Calculated properties

When MoH(ad) + H(ad) → Mo(ad) + H₂(ad) on Mo(110) is calculated with harmonic transition-state theory on rev-vdW-DF2 (remark: this method missed its lab check on barriers; only an estimate, as no saddle converged), the log10 of the forward rate constant in s⁻¹ (200 °C, per site at unit coverages) is 3.6, the log10 of the forward rate constant in s⁻¹ (300 °C, per site at unit coverages) is 5.5, the log10 of the forward rate constant in s⁻¹ (400 °C, per site at unit coverages) is 6.8 and the log10 of the backward rate constant in s⁻¹ (300 °C, per site at unit coverages) is 12.2.
We ran harmonic transition-state theory on RPBE//rev-vdW-DF2 on the reaction Ru(tmm)(CO)2* → Ru(tmm)(CO)* + CO* on Ru(10-11) (tmm: trimethylenemethane) and found that its log10 of the forward rate constant in s⁻¹ (200 °C) is 13.0, its log10 of the forward rate constant in s⁻¹ (300 °C) is 13.1, its log10 of the forward rate constant in s⁻¹ (400 °C) is 13.1 and its log10 of the backward rate constant in s⁻¹ (300 °C, per site at unit coverages) is 7.8.